Computed values

r2SCAN+rVV10 gives a free-standing (011) film of 8 cation layers cut from polar orthorhombic (Pca21) HfO2 (polar axis c, with 3 × (O replaced by NH) on each face per 37 Å² cell) (remark: not checked against measurements) a ⟨q_Bader⟩ of cations in cation layer 7 (numbered from the surface that P points to) of 2.61 e and a ⟨q_Bader⟩ of cations in cation layer 8 (numbered from the surface that P points to) of 2.52 e.

r2SCAN+rVV10 predicts that a Pca2_1 Hf₀.₅Zr₀.₅O₂ (001) slab in vacuum (8 cation layers) (polar axis c, Hf and Zr in alternate planes, in-plane lattice relaxed, with areas as cut, bare, faces named by its polarization as cut) (remark: not checked against measurements; the film left that phase as it relaxed, and what it became depends on the search) has a ⟨q_Bader⟩ of cations in cation layer 7 (numbered from the surface that P points to) of 2.64 e and a ⟨q_Bader⟩ of cations in cation layer 8 (numbered from the surface that P points to) of 2.61 e.

r2SCAN+rVV10 predicts that a Pca2_1 ZrO₂ (101) slab in vacuum (8 cation layers) (polar axis c, 1×2 cell, with 3 × (F⁻ added on the positive face and O replaced by F on the negative face) per 74 Å² cell) (remark: not checked against measurements) has a ⟨q_Bader⟩ of cations in cation layer 7 (numbered from the surface that P points to) of 2.68 e and a ⟨q_Bader⟩ of cations in cation layer 8 (numbered from the surface that P points to) of 2.63 e.